tetragonal ordered Sn0.75Ge0.25 (P-4m2, #115), neutral tin on the germanium site (Sn_Ge), -1.6% biaxial (001) strain, 32-atom supercell, Ge-rich conditions
functional: GGA-PBEsol
remark: doubtful: it includes the strain energy of another functional's geometry
energy of formation: -0.20 eV

Mg2SeTe (Pmn21), neutral Mg vacancy (next to 1 Se and 3 Te), 32-atom cell, from the pure elements
functional: GGA-PBEsol
energy of formation: 3.88 eV